{"formula": "the product complex of the gas-phase ligand exchange WH3Br2 + AlH3 → WH4Br + AlH2Br", "case": "doublet", "xc": "ωB97X-D3(BJ)", "Al-Br internuclear distance for the bond formed in going from reactants to products [Å]": 2.27, "aluminum-bromine bond order from Mayer analysis for the bond that the reaction forms": 1.13}